DFT results

When YScV2O8 (space group I-4m2) is calculated with CAM-B3LYP (remark: doubtful: it includes the strain energy of another functional's geometry), the YVO4–ScVO4 mixing energy (I41/amd endmembers as reference) is 16.80 meV/atom.